Computed values

[transition-state theory on optB88-vdW//r2SCAN+rVV10 (no better than guessing on published processes)] bare Ru(0001) vs. a-SiO2 (4.1 OH/nm²), initial uptake of tricarbonyl(trimethylenemethane)ruthenium after the inhibitor butylamine (100 Pa; a layer with a one-molecule gap in each cell wherever it stays), under 10 Pa of precursor (remark: r2SCAN+rVV10 missed its lab check on sticking probabilities; first steps on ideal surfaces, not a film's selectivity; one patch of a glass that a learned potential made; the limits are for a further step that takes 1 s or no time; the reference surface relaxed to a lower form; the slab has a lower form; this approach missed its lab check on selectivity; uptake on Ru(0001) may be too high): log10 uptake-rate ratio, Ru(0001) over SiO2, at 250 °C (lower bound) = 4.7, log10 uptake-rate ratio, Ru(0001) over SiO2, at 350 °C (lower bound) = 4.8, upper bound of log_10(r_Ru(0001)/r_SiO2), r = uptake rate, at 250 °C = 6.9, upper bound of log_10(r_Ru(0001)/r_SiO2), r = uptake rate, at 350 °C = 8.7